Calculated properties

The reaction C2H4(g) → C2H4* (addition to dangling bonds; one C atom bonds to the bare site) at a bare C atom on otherwise H-covered diamond(110) (a neighbouring C bears H, 1.07 nm² cell) was studied in rev-vdW-DF2//r2SCAN+rVV10 (remark: r2SCAN+rVV10 missed its lab check on barriers), where its activation energy from the adsorbed state equals 0.53 eV, its transition state energy with respect to the isolated reactants equals 0.32 eV, its reverse reaction barrier equals 0.28 eV and its overall energy barrier (largest rise from any state to a later one) equals 0.53 eV.
Within r2SCAN on r2SCAN+rVV10 geometries, a free-standing (10-10) film of 6 cation layers cut from wurtzite (P63mc) GaN (2×1 cell, bare, doped with 1 Y for Ga per 33 Å² cell, dopants in the second cation layer) (remark: the same calculation in r2SCAN+rVV10 missed its lab check) is found to have a segregation energy ΔE_seg (zero for Y at the film centre, negative = more stable) of -0.235 eV per Y.
Within LAK on r2SCAN geometries, an O atom (bonded to 1 Ga and 3 Zn; 2.73 Å from the defect) at interstitial H (charge +1; as a hydroxyl; nearest metals Ga at 2.4 Å, Zn at 2.5 Å, Zn at 2.6 Å, Zn at 2.8 Å and Ga at 2.9 Å) in non-crystalline Ga-Zn oxide of metal composition Ga:Zn = 1:2 (remark: such values missed their lab check; a learned potential made the glass; includes a lasting rearrangement of the glass) is found to have a ¹⁷O NMR quadrupolar coupling parameter C_Q of -3.13 MHz.
Within hybrid DFT (HSE06), indium at the hafnium position adjacent to copper in an interstitial position in baddeleyite-type HfO₂ (charge -1, spin 1/2, about C1 symmetry, nucleus: Hf with 7 O at 2.07 to 2.28 Å and 1 Cu at 2.69 Å, 2.69 Å from the atom with the most spin) (remark: hardly checked against measurements for such a metal; this charge is never the stable one; the orbital term is left out, and may be large; the isotropic part lacks core polarization) is found to have a smallest-magnitude principal value of the ¹⁷⁷Hf hyperfine tensor of -2.60 MHz, a ¹⁷⁷Hf principal hyperfine coupling constant (middle by magnitude) of -5.07 MHz and a ¹⁷⁷Hf HFC principal value A_ii (greatest in magnitude) of 6.61 MHz.
The recoil ejection of SiF from the surface of chlorine-terminated silicon (111) surface (one Cl per topmost atom) after replacing 2.6 chlorine atoms per square nanometer with fluorine (kick along the outward normal to the group SiF as a whole, which has 3 Si-Si bonds to the surface and whose Si lies 2.06 Å below the highest atom, 1.15 nm² cell at 0 K) was studied in r2SCAN+rVV10 on r2SCAN geometries (remark: the same calculation in r2SCAN missed its lab check on differences between elements' cohesive energies), where its neutral SiF removal energy at frozen geometry equals 6.39 eV.
One N2 molecule in a-SnO₂ (at one cell's bottleneck, in a ring of 6 Sn and 6 O atoms, centred 1.32 Å from the nearest atom of the undisturbed glass, closest contact N to O 2.26 Å) was studied in PBE0-D3(BJ) on r2SCAN+rVV10 geometries (remark: not checked against measurements; a learned potential made the glass; bonds of the glass change; for the intact gas, which may also react with the glass; a lower path may be missing), where its activation energy for permeation, from the gas phase to the top of the easiest path through the glass equals 5.34 eV and its activation energy for diffusion, from the most stable site to the top of the easiest path through the glass equals 3.07 eV.
Within TASK, W_Ga defect near the interface between amorphous HfO₂ and the amorphous InGaZnO₄ beneath it (2.8 Å into the amorphous InGaZnO4 from interface 1) (remark: one site in one model; a metastable level in HSE06; the glass itself may hold the carrier; includes a wider rearrangement of the stack) is found to have a (+3/+2) charge transition level above the a-InGaZnO₄ VBM of 2.41 eV.
As on Ga's site with added H near the interface of Al2O3 on As-terminated In0.5Ga0.5As(001) (5.5 Å into the In0.5Ga0.5As from interface 1, the upper As-terminated (001) face of In0.5Ga0.5As against Al2O3) was studied in HISS (remark: one site in one model; the passivant doesn't stay bonded at the defect; not checked against measurements), where its passivation reaction energy relative to H₂ molecules, with the Fermi level at In₀.₅Ga₀.₅As midgap (negative if exothermic) equals 0.18 eV.
dissociation of adsorbed CH into adsorbed C and H atoms on the Al/Ru-terminated RuAl(110) surface was studied in rev-vdW-DF2 (remark: not checked against measurements), where its reaction energy E_rxn, non-interacting separate adsorbates equals -0.02 eV.
Within rev-vdW-DF2//r2SCAN+rVV10, the removal of one surface atom as Au(g) on bare Au(111) following oxygen adsorption, 6.9 × 10¹⁴ cm⁻² O added (0.87 nm² cell) (remark: not checked against measurements; a rebuilt layer, which a real surface needn't reach; an upper bound) is found to have a removal energy at the easiest site found, with any ligands taken from the surface of 3.92 eV.
A C atom (bonded to 3 H and C) of intact adsorbed EtOH on clean anatase TiO₂(101) (coverage 0.86 per nm²) was studied in PBEsol ΔSCF on r2SCAN+rVV10 geometries, where its binding energy E_b of the carbon 1s level with respect to the vacuum level of the surface without adsorbates (calibrated to one measured line) equals 290.37 eV.
Within DFT (r2SCAN), oxygen at the selenium position adjacent to hydrogen in an interstitial position in 2H-WSe₂ (P6₃/mmc) (2H polytype, at the measured lattice, charge 0, C3v symmetry, local vibrational mode: the 3rd highest of 4) is found to have a fraction of the mode's kinetic energy localized on the defect's O atom of 0.86, a fraction of the mode's kinetic energy localized on the defect's H atom of 0.06, a fraction of the mode's kinetic energy on a W atom 2.19 Å from the defect's O atom (largest fraction among 3 such atoms) of 0.03, a squared amplitude of the normalized mass-weighted eigenvector on a W atom 2.19 Å from the defect O, 2nd largest of 3 such values of 0.02, a kinetic energy fraction of the mode localised on the 3rd largest contributor of the 3 W neighbours at 2.19 Å from the defect O of 0.02 and an inclination to the c axis of the motion of the oxygen atom in the defect of 2 deg.
Within ωB97M-V/SMD//B3LYP-D4, HF-mediated Si–Ge bond scission in the SiGe model cluster Si(GeH₃)(OH)₂-GeH₃ in water (4 further explicit waters, etchant at 1 mol/L, associative path) (remark: this method missed its lab check) is found to have an E_el(reactant complex) − E_el(separated reactants) of -45.2 kJ/mol, an electronic energy change from the isolated reactants to the first TS (silicon–fluorine bond formation and 3 hydrogen transfers) of -16.2 kJ/mol, an electronic energy of the first intermediate (adduct) relative to the separated reactants of -32.3 kJ/mol, an electronic energy of the silicon–germanium bond cleavage transition state (TS2) referenced to the infinitely separated reactants of -16.0 kJ/mol, a ΔE_el(separated reactants → IM2, bond broken and new group on the central atom) of -27.3 kJ/mol and an electronic energy of TS3 (H transfer) relative to the separated reactants of -28.2 kJ/mol.
Within rev-vdW-DF2, CH₃CH(CH₃)NC(CH₂)NC(CH₂)CH₃ adsorbed on Al/Cu-terminated η2-CuAl(001) (axes b < c < a) (remark: this method missed its lab check) is found to have an E_f [CH₄(g)/NH₃(g)/H₂(g) reference] of 5.80 eV.
Within B3LYP-D4/C-PCM with no outer waters, [Y(H₂PO₄)₂(H₂O)₆]⁺(aq) (square antiprismatic, singlet, ligand bound by 2 phosphoryl O, protonated at phosphoryl O ×4; ligand, in any protonation state: phosphate) is found to have an O–H bond length for the most positively charged H of 0.973 Å, a ZPE of 588.3 kJ/mol and an yttrium coordination number (CN) of 8.
Within DFT (r2SCAN), iodine at the tellurium position adjacent to a vacancy on the cadmium sublattice in CdTe (charge -1) is found to have a ⟨q_Bader⟩ over 3 Te atoms at 3.3 Å from the defect centre of -0.52 e, a ⟨q_Bader⟩ over 3 Cd atoms at 3.7 Å from the defect centre of 0.63 e, a ⟨q_Bader⟩ over 6 Cd atoms at 4.8 Å from the defect centre of 0.58 e and a ⟨q_Bader⟩ over 3 Cd atoms at 5.7 Å from the defect centre of 0.58 e.
The V_Si–N complex in tetragonal WSi₂ (I4/mmm) (N next to 1 Si and 4 W) was studied in DFT (r2SCAN) (remark: rough, from a coarse k-mesh), where its defect relaxation volume equals -0.8 Å3.
Within hybrid DFT (HSE06), boron at the silicon position adjacent to lithium in an interstitial position in quartz (SiO₂) (P3₂21) (charge +1, spin 1/2, about C1 symmetry, nucleus: Si with 4 O at 1.60 to 1.63 Å, 3.45 Å from the atom with the most spin) is found to have a spin density integrated over the atom's Voronoi cell of 0.000 electrons, a net p-electron spin within the atom's projector augmented-wave sphere of -0.001 electrons and an atomic d spin population ρ_d (PAW sphere) of 0.001 electrons.
Within r2SCAN+rVV10//rev-vdW-DF2, H–O bond scission of OH* to H* + O* over the Co/Si termination of CoSi₂(110) (remark: the same calculation in rev-vdW-DF2 missed its lab check) is found to have an activation energy (E_a) relative to the adsorbed reactant state of 0.90 eV.
the gas-phase oxidative addition Ru(cod)(CO)2 + CH3CH2I → Ru(C2H5)(cod)I(CO)2 (cod: 1,5-cyclooctadiene) was studied in r2SCAN-D4//ωB97X-D3(BJ) (remark: the same calculation in ωB97M-V missed its lab check on transition metals' reaction enthalpies), where its enthalpy of reaction at 298 K equals -127.4 kJ/mol.
Within r2SCAN+rVV10//rev-vdW-DF2, the reaction Si3H8* → SiH3SiH2SiH2* + H* on Si-terminated NiSi2(111) precovered with 1.7 PF3 per nm² (1.15 nm² cell) (remark: the same calculation in rev-vdW-DF2 missed its lab check on clean surfaces' barriers; only an estimate, as no saddle converged; it binds differently on the clean surface) is found to have a ΔE_a,app (covered − clean), with gas-phase reference states of -0.10 eV.
Within a mean-field microkinetic model on r2SCAN+rVV10//rev-vdW-DF2 (worse than guessing on published processes), a Rh(211) substrate under thermal ALD cycles of Rh(MeCp)(chd) followed by NH₃ (doses: 10 Pa for 2 s then 100 Pa for 10 s, with 5 s purges, chd: 1,3-cyclohexadiene) (remark: this model missed its lab check; every site acts as a step edge in the model; the precursor already loosens a ligand as it lands; the model has no sink for the precursor's carbon, so any that stays limits growth; the slab's lower magnetic state isn't used; no growth of Rh, with solid C favoured; that may be false, as this functional puts deposition too far uphill) is found to have a net growth per cycle of rhodium at a deposition temperature of 100 °C of 0.00 atoms/nm² and a net growth per cycle of rhodium at a deposition temperature of 300 °C of 0.023 atoms/nm².
Within hybrid DFT (HSE06), a Si dangling bond (backed by three Si) with P in place of the Si near the interface of HfSiO4 on Si(001) (0.7 Å into the Si from interface 1, the upper (001) face of Si against HfSiO4) (remark: one site in one model; shallow levels aren't counted) is found to have a stable charge state throughout the Si band gap of 0.00 e.
Fluorine at the oxygen position adjacent to hydrogen in an interstitial position in α-Al₂O₃ (R3̄c) (net spin 0 μB at charge +2 and 1 μB at charge +1, in a metastable form at charge +2) was studied in hybrid DFT (HSE06) (remark: one charge is never the lowest (negative U); the pair isn't bound at some charges), where its generalized coordinate change ΔQ, charge states +2/+1 equals 2.32 amu^½ Å and its maximum ionic displacement between the +2 and +1 charge states equals 0.99 Å.